Calculated properties

crystal & space group & system & method & remark & result \\
\hline
additional N atom in a-WSi₂ & - & average over simulation cells, lowest-energy site half occupied, in equilibrium with N₂ treated as an ideal gas & RPBE on rescaled r2SCAN geometries & not checked against measurements; a learned potential made the glass & log10 gas pressure (bar, 25 °C) -1.2; log10 gas pressure (bar, 100 °C) 0.9; log10 gas pressure (bar, 400 °C) 4.6 \\
Al₃V & I4/mmm, no. 139 & randomly distributed substitutional Al on V sites, D0₂₂ structure, 6.2 defects per 100 lattice sites, i.e. 25% of the V sublattice & r2SCAN on PBEsol geometries & - & approximate relative contribution of aluminum to the PDOS at EF 18 %; approximate relative contribution of vanadium to the PDOS at EF 82 % \\
HOCl oxidation of the Si–H bond of the Si model cluster Si(SiH₃)₃–H in water & - & +3 explicit H2O, 1 M etchant, 1-step oxidation & r2SCAN-D4/SMD//B3LYP-D4 & this method missed its lab check; the change with temperature is unreliable; B3LYP-D4 and ωB97M-V disagree, so the saddle may be misplaced & lg(k/s⁻¹) per bond from Eyring theory at 80 °C and c(etchant) = 1 mol/L -0.3 \\
Si-N bond scission by aqueous HF in Si(NH₂)(OH)₂-NH₂ (a model cluster for Si3N4) & - & 3 added explicit waters, c(etchant) = 1 mol/L, along the associative path & r2SCAN-D4/SMD//B3LYP-D4 & this method missed its lab check & G(reactant complex) − G(separated reactants) at 25 °C -23.4 kJ/mol; ΔG_TS1 relative to the sum of the isolated reactants (Si–F bond making, T = 25 °C) 2.9 kJ/mol; free energy of the adduct intermediate relative to the isolated reactants at 25 °C -50.7 kJ/mol; G(TS2) − G(separated reactants) for the Si–N bond-breaking step at 25 °C -33.2 kJ/mol; Gibbs free energy of the product complex relative to the separated reactants at 25 °C -96.3 kJ/mol \\
TiI₃* on Al-terminated Al₃Ti(110) & - & - & rev-vdW-DF2 & this method missed its lab check on binding energies & harmonic Gibbs free energy of adsorption at 10 Pa and 200 °C -1.63 eV; harmonic Gibbs free energy of adsorption at 10 Pa and 300 °C -1.35 eV; harmonic Gibbs free energy of adsorption at 10 Pa and 400 °C -1.07 eV \\
the gas-phase dissociation CF2Br → CF2 + Br & - & - & B2GP-PLYP-D3(BJ)//ωB97X-D3(BJ) & not checked against measurements & BDE at 0 K 1.44 eV \\
glassy Si₄O₅N₂ & - & reaction Si-N + H2O → Si-OH + H-N of one molecule with one Si-N bond, for one 1.75 Å bond between the attacked Si (bound to 2 O, 2 N) and the leaving N (bound to 3 Si, at 115° and 129° to the bond), selected for a low-energy transition state & rev-vdW-DF2 on r2SCAN+rVV10 geometries & the same calculation in r2SCAN+rVV10 missed its lab check on reaction energies; a learned potential made the glass; the attacked bond doesn't fully break & product-state energy with the free molecule plus empty glass as the zero of energy (negative = more stable) -0.32 eV \\
Al(CH₃)₂Cl(ads) on Mo(111) & - & - & rev-vdW-DF2 & - & vibrational zero-point energy change accompanying adsorption -0.01 eV; adsorbate net charge from Bader charge analysis -0.35 e; ΔΦ (after minus before adsorption) at one adsorbate per 1.2 nm² -0.24 eV; top harmonic vibrational frequency of the adsorbed species 2986 cm-1 \\
pseudomorphic Rh/Au(110) & - & - & r2SCAN+rVV10 & this method missed its lab check on wetting & ΔE per atom for adding monolayer 1 from unstrained bulk metal (< 0 for wetting) 1.18 eV; ΔE per atom for adding monolayer 2 from unstrained bulk metal 0.31 eV; first-monolayer wetting energy per unit area relative to the bulk metal (negative = wetting) 1.59 J m-2; binding energy per atom of the first monolayer relative to free atoms (positive = bound) 4.61 eV; first-monolayer subsurface energy relative to the surface overlayer, per atom (negative if burial is favoured) -0.41 eV \\
rhombohedral LaAlO3 & R-3c & interstitial H, in the growth that favours it most, with chemical potentials relative to the elements of -0.71 eV for H & r2SCAN with HSE06 band edges & a lower state may be missing; not checked against measurements & E_f(q = +1, EF = E_VBM) -0.86 eV; E_f(q = -1, EF = E_VBM) 7.56 eV; energy of defect formation with the Fermi level at the gap centre 1.80 eV \\
gaseous Al(OH2)⁻ & - & singlet, rearranged, anion of: aquaaluminium & ωB97X-D3(BJ) & - & Al-O internuclear distance 1.793 Å \\
N_O defect in a-In-Ga-O (In/Ga = 2/1) & - & O site, d(O–In) = 2.14, 2.16, 2.20, 2.38 Å in the pristine structure & HSE06 hybrid DFT & a learned potential made the glass; not checked against measurements, and a related check on crystals missed; one site in one model & reaction energy for filling the oxygen vacancy with ½N₂ (charge state 0 → -1, Fermi level at the CBM, negative if favorable) 0.59 eV; reaction energy for filling the oxygen vacancy with ½N₂ (charge state +2 → -1, Fermi level at the CBM, negative if favorable) 0.35 eV \\
clean InP(110) surface & - & reaction Zn(CH3)2(g) → ZnCH3* + CH3* (dissociative adsorption; ZnCH3 goes to the P atom and CH3 to the In atom) at two top atoms that surface each other across a trough (bare In and bare P), 1.47 nm² simulation cell & r2SCAN+rVV10 & not checked against measurements & ΔE_ads before reaction (negative if bound) -0.99 eV; energy of reaction, from isolated reactants to product -0.91 eV \\
amorphous In-Ga-Zn oxide (In:Ga:Zn = 1:1:4) & - & O atom (of a hydroxyl; neighbours Ga at 1.94 Å (which has 4 O), Zn at 2.06 Å (4 O), In at 2.57 Å (6 O); H at 0.970 Å; 0.97 Å from the defect) at interstitial H (charge -1; as a hydroxyl; nearest metals Ga at 2.5 Å, Zn at 2.7 Å, In at 2.8 Å, Ga at 3.4 Å and Zn at 3.6 Å) & HSE06 ΔSCF on r2SCAN geometries & a learned potential made the glass; metals trap two of the electrons, and in HSE06 such forms are almost never as stable as charge +1; includes a lasting rearrangement of the glass; without the cell's charged background, about 0.2 eV higher per unit of positive charge & O 1s chemical shift in binding energy, referenced to the average of all O sites in the defect-free film 2.37 eV \\
diffusion of the Si self-interstitial along the metastable form of the coincidence interface of C54 TiSi2(001) with N-terminated wurtzite AlN(000-1) & - & surface meshes matched 4:9, azimuthal rotation 0.1°, epitaxial strains in AlN of 2.5% and 1.9%, Miller indices for a < b < c & DFT (PBEsol) & the same calculation in r2SCAN missed its lab check; an idealized interface; the defect's lowest form includes an antisite, and might come apart; the clean interface may be only metastable & E_seg relative to the same defect in bulk TiSi₂ (negative = bound) -2.42 eV \\
gas-phase oxidative addition Ru(cymene) + H2O → RuH(cymene)(OH) & - & cymene: p-cymene & ωB97X-D3(BJ) (ωB97X-V for some structures) & - & activation entropy ΔS‡ at 298 K and 1 bar (triplet pathway, relative to isolated reactants) -145.9 J/(mol K); ZPE(TS) − ZPE(separated reactants) for the triplet channel -3.1 kJ/mol \\
NH₂ on the bare aluminum (111) surface & - & molecular adsorption, coverage 0.91 nm⁻² & r2SCAN+rVV10 & - & shortest bond length between an N atom of the adsorbate and an Al atom of the surface 2.00 Å; largest change in N-H bond length on adsorption -0.007 Å \\
gas-phase dissociative electron attachment e⁻ + B(vinyl)Cl2 → B(vinyl)Cl⁻ + Cl & - & - & B2GP-PLYP-D3(BJ)//ωB97X-D3(BJ) & not checked against measurements; a ground state's spin is unsure & minimum energy thermochemically required for the reaction at 0 K 4.53 eV \\
gas-phase reaction [V(OiPr)4]2 → 2 V(OiPr)4 & - & - & a collision-limit estimate on r2SCAN-D4//PBE0-D3(BJ) & not checked against measurements; a ground state's spin is unsure; at the collision or kT/h limit & upper limit of log10 k∞ (k∞ in s⁻¹) at 300 °C 13.1 \\
isolated neutral Ti–Lu atom pair & - & collision treated classically, repulsive wall only, lowest state found, as a function of relative translational energy & scalar-relativistic r2SCAN & not checked against measurements & transport cross section at 100 eV 3.99 Å²; transport cross section at 300 eV 2.54 Å²; transport cross section at 1000 eV 1.44 Å²; transport cross section at 3000 eV 0.769 Å² \\
Ru(0001) (clean surface) & - & reacted SiH3(NiPr2) (split into C6H14NSi (on Ru) and 3 × H (on Ru)), 0.99 nm⁻² coverage & r2SCAN on r2SCAN+rVV10 geometries & other products may be lower & work function of the adsorbate-covered surface 4.10 eV \\
amorphous HfO2 with 6.7 OH per nm² & - & reaction Ru(dmbd)(CO)3 → Ru(dmbd)(CO)2* + CO (Ru(dmbd)(CO)3 = tricarbonyl(2,3-dimethylbutadiene)ruthenium), 1.19 nm² cell, gas at 10 Pa & transition-state theory on r2SCAN+rVV10 & this method missed its lab check on sticking probabilities; one patch of a glass that a learned potential made; other bonds change too; the saddle may be that of another motion & log10 of the site-normalized net reaction rate in s⁻¹ at 150 °C, with competing channels neglected -10.4; log10 of the site-normalized net reaction rate in s⁻¹ at 250 °C, with competing channels neglected -8.7; log10 of the site-normalized net reaction rate in s⁻¹ at 350 °C, with competing channels neglected -7.5; log10 of the site-normalized net reaction rate in s⁻¹ at 450 °C, with competing channels neglected -6.6 \\
the gas-phase reaction vtms → Si(CH2)(CH3)(CHCH2) + CH4 & - & vtms: vinyltrimethylsilane, SiC5H12 & CCSD(T)//PBE0-D3(BJ) & not checked against measurements & enthalpy change for the reaction at 298 K 201.5 kJ/mol \\
bare RuAl(110) & - & Ru atom (bonded to 6 C, and to 2 Al and 2 Ru of the surface) of intact adsorbed (2,4-dimethylpentadienyl)(ethylcyclopentadienyl)ruthenium, coverage 1.00 per nm² & RPBE ΔSCF on r2SCAN+rVV10 geometries & not checked against measurements; partly dissociated, with a bond stretched by over 18%; less sure for a transition metal in a compound & core-level Ru 3d5/2 binding-energy shift (relative to Ru bonded to 10 C in gaseous Ru(EtCp)(dmpd), after adding the adsorbate-free surface's work function) -1.35 eV \\
the aqueous equilibrium [TiO(H2O)5]²⁺ + H3PO4 ⇌ [TiO(H3PO4)(H2O)4]²⁺ + H2O & - & ligand, in any protonation state: phosphate & ωB97M-V/SMD//B3LYP-D4 with 12 explicit outer waters plus a DLPNO-CCSD(T) correction found without them & not checked against measurements, and ωB97M-V/SMD's mean absolute error on binding constants is 1.8 log units & logarithmic equilibrium constant log K at 25 °C -0.7 \\
antiparallel ZrSe₂ bilayer at the midpoint of the sliding path from AbC AcB to AbC BaC & - & layers pressed together at 1 GPa, registry given from bottom to top, anions as capital letters & rev-vdW-DF2 & not checked against measurements; sensitive to the choice of valence shells & enthalpy relative to the AbC AcB stacking configuration 19.18 meV per unit cell; vdW gap d_vdW (atomic plane to atomic plane) 3.016 Å \\
WSi2 & I4/mmm & C11b structure, in compression along [100], other stresses relaxed & r2SCAN meta-GGA & past the first instability in r2SCAN & deformation energy (12% compressive strain) 278.9 meV per atom; deformation energy (14% compressive strain) 378.6 meV per atom; deformation energy (14.5% compressive strain) 404.8 meV per atom \\
splitting of PdO(g) into atomic palladium and atomic oxygen & - & - & B2GP-PLYP-D3(BJ)//ωB97X-D3(BJ) & not checked against measurements & BDE at 0 K 2.05 eV \\
Cu(dmap)2 adsorbed on Al-terminated θ-CuAl2(001) precovered with 21.9 Cu per nm² & - & 1.83 nm² cell, dmap: 1-dimethylamino-2-propoxide & RPBE//rev-vdW-DF2 & the same calculation in rev-vdW-DF2 missed its lab check on clean surfaces; the surface itself rearranges; a bond is so stretched that an adsorbate may be little more than its pieces; the layer has a lower arrangement that the search missed; the layer is metastable; it binds differently on the clean surface & adsorption energy penalty vs. the clean surface (positive = weaker binding) 0.86 eV \\
the reaction Ta(CH3CH(CH2)CH3)F4* → TaF4* + CH3CH(CH2)CH3* on Al-terminated Al3Ta(110) & - & - & r2SCAN+rVV10//rev-vdW-DF2 & this method puts whole depositions too far uphill & reaction energy with each species adsorbed separately 0.06 eV \\
bulk La₂O₃ crystal & P-3m1 & etch reaction 1/2 La2O3(s) + 3 HCl(g) + PEt3(g) → LaCl3(PEt3)(g) + 1.5 H2O(g) & rev-vdW-DF2//r2SCAN+rVV10 & only r2SCAN+rVV10 has a lab check's verdict & net reaction energy per atom removed -0.75 eV \\
hcp Ru(0001) / Al3-terminated C15 Al2Ca(111) junction & - & listed bottom to top, 4:1 surface-cell match, strain ≤ 2.2%, close-packed rows parallel & RPBE & the same calculation in r2SCAN missed its lab check; an idealized interface & work of adhesion between the lower Ru and the upper Al₂Ca 3.77 J m-2 \\